Calculated properties

compound & symmetry & system & method & remark & defect formation energy [eV] \\
\hline
ordered Hf$_{0.5}$Zr$_{0.5}$Ga & C2, monoclinic & neutral vacant Ga site (VGa) (next to 2 Ga, 5 Hf and 2 Zr), 32-atom cell, from the pure elements & r2SCAN meta-GGA & - & 3.2 \\
Li$_4$RuH$_6$ & R-3c, rhombohedral & neutral interstitial O atom (O$_{i}$), 44-atom cell, from the pure elements & r2SCAN+rVV10 & doubtful: it includes the strain energy of another functional's geometry & -2.6 \\
Sc$_4$HfN$_4$ & R-3m, rhombohedral & neutral vacant Hf site (VHf), 36-atom cell, from the pure elements & r2SCAN-L & doubtful: it includes the strain energy of another functional's geometry & 3.9 \\
EuAgP & P6$_3$/mmc, hexagonal & neutral interstitial N atom (N$_{i}$), 24-atom cell, from the pure elements & HSE06 hybrid DFT & doubtful: it includes the strain energy of another functional's geometry & 1.4 \\
Y$_3$PdAl$_5$ & P31m, trigonal & neutral vacant Al site (VAl) (6-fold site), 27-atom cell, from the pure elements & PET-OMat-S (machine-learned potential) & - & 2.2 \\
RuNi$_6$Zn & P4/mmm, tetragonal & neutral Ru antisite on the Zn site (RuZn), 32-atom cell, from the pure elements & r2SCAN+rVV10 & doubtful: it includes the strain energy of another functional's geometry & -0.6 \\
Cd4Zn2Se5Te & P3m1 & neutral Zn-on-Cd antisite (site 3 of 4), 36-atom cell, from the pure elements & r2SCAN meta-GGA & - & -0.3 \\
LaMn$_2$Rh$_3$ & P6/mmm, hexagonal & neutral La antisite on the Mn site (LaMn), 36-atom cell, from the pure elements & DFT (PBEsol) & - & 0.3 \\
Hf$_2$MoGa$_5$ & I4/mmm, tetragonal & neutral Ga antisite on the Mo site (GaMo), 32-atom cell, from the pure elements & r2SCAN meta-GGA & - & -1.0 \\
CrPd$_4$Au$_4$ & I4/mmm, tetragonal & neutral Cr antisite on the Au site (CrAu), 27-atom cell, from the pure elements & DFT (PBEsol) & not the ground state & 0.6 \\
Mg$_6$Sn$_5$Bi & C2/m, monoclinic & neutral native Sn interstitial (Sn$_{i}$), 24-atom cell, from the pure elements & DFT (PBEsol) & - & 1.5 \\
Ca$_2$Pt$_3$ZnSi$_4$ & P-4m2, tetragonal & neutral native Si interstitial (Si$_{i}$), 40-atom cell, from the pure elements & rev-vdW-DF2 & doubtful: it includes the strain energy of another functional's geometry & 2.5 \\
Y$_3$AgGa$_{12}$ & P4/mmm, tetragonal & neutral Ag antisite on the Y site (AgY) (site 2 of 2), 32-atom cell, from the pure elements & SevenNet-l3i5 (machine-learned potential) & - & 2.2 \\
Ba$_2$Pd$_4$ZnAs$_3$ & P-4m2, tetragonal & neutral Zn antisite on the As site (ZnAs) (4-fold site), 30-atom cell, from the pure elements & r2SCAN meta-GGA & - & 1.0 \\
MgHg$_3$Zn$_2$S$_6$ & Cm, monoclinic & neutral vacant S site (VS) (next to 3 Hg and 1 Mg), 36-atom cell, from the pure elements & PET-OMAD-S (machine-learned potential) & - & 1.5 \\
MgHgS2 & R-3m & neutral Mg-on-Hg antisite, 28-atom cell, from the pure elements & DFT-LDA & doubtful: it includes the strain energy of another functional's geometry & -1.1 \\